Calculated properties

PET-OMAD-S (machine-learned potential) gives ZnLu2Sb [Amm2] a bulk modulus B0 of 70 GPa.
PBEsol gives MnCuCaGe2 [I-4m2] a formation energy from the elements of -0.35 eV per atom.
BEEF-vdW gives Nb2Ta2AsN3 [Pmm2] (under biaxial strain of +1.6% in the (001) plane) a calculated Eg^dir of 0.285 eV.
PET-OMAD-S (machine-learned potential) gives HfTiC2 [P4/mmm] (remark: without LO-TO splitting) a highest optical phonon frequency at Γ of 646 cm⁻¹.
GLLB-SC gives ordered Mg0.75Zn0.25O [Pmmm] a calculated Eg^dir of 5.929 eV.
r²SCAN0 predicts that LaHBrI [R3m] (at 1 GPa) has a calculated energy band gap of 5.39 eV.
BLYP predicts that PtZrHfTe6 [Cm] (remark: doubtful: it includes the strain energy of another functional's geometry) has a formation energy from the elements of -0.60 eV per atom.
PBEsol gives SnCoSm3 [Pm-3m] (remark: doubtful) a magnetic moment of 3.38 μB/atom.